compound  symmetry  case  functional  remark  result
Li2Ba2PAs  P-6m2, no. 187  -  DFT-LDA  -  orientationally averaged effective hole mass (harmonic average) 0.190 m_0; isotropic shear modulus μ (Hill approximation) 31.74 GPa; Hill-averaged Young's modulus 76.86 GPa; C11 90.27 GPa; C12 20.15 GPa
Ti2V2Ru  R-3m, no. 166  -  MACE-MPA-0 (machine-learned potential)  -  lowest zone-center optical phonon frequency (negative if imaginary) 134.1 cm^-1
Si2C3  I-4m2, no. 119  -  GFN1-xTB (tight binding)  -  volume 10.0 Å3/atom
Cu4Si  I4/m, no. 87  -  GGA-PBEsol  -  average DOS within approximately ±0.2 eV of the Fermi level 0.258 states/eV per atom; isotropic shear modulus μ (Hill approximation) 55.45 GPa; Hill-averaged Young's modulus 149.9 GPa; C11 234.4 GPa; C12 137.7 GPa; C13 140.7 GPa
NaLi2AgSr2S4  Cm, no. 8  -  GGA-PBEsol  -  static relative permittivity 10.6
Y6Co4NiPd  I4/mmm, no. 139  +2.4% uniaxial strain along [100], other dimensions held  GGA-PBEsol  without LO-TO splitting  highest Γ-point phonon frequency 197 cm^-1
SrPtAl  P-62m, no. 189  -  BLYP  doubtful: it includes the strain energy of another functional's geometry  heat of formation -0.96 eV atom⁻¹
L12 Pt3Ni  Pm-3m, no. 221  +6.75% shear strain between [110] and [001]  r2SCAN meta-GGA  without LO-TO splitting  highest Γ-point phonon frequency 223 cm^-1